Computed values

1. In6Ga2TeSe7, Ga(Se)[0] center (site 4 of 7) in a sheet, 32-atom cell: DFT-HSE06 (remark: doubtful) calculated widest gap near the Fermi level 0.866 eV